{"formula": "HfSSe", "sg": "C2/c", "case": "sheet, 2 layers", "xc": "HSE06+D3", "average nearest-neighbour interatomic distance [angstrom]": 2.572, "height difference Δz between the highest and lowest atoms [angstrom]": 9.405, "average interlayer distance d [angstrom]": 6.232}
{"formula": "rhombohedral HoOF (10-11) surface", "case": "6.4-Å-thick slab", "xc": "GGA-PBEsol", "average nearest-neighbour interatomic distance [angstrom]": 2.183, "vertical distance between the film's topmost and bottommost nuclei [angstrom]": 5.577, "closest atom–atom distance [angstrom]": 2.134}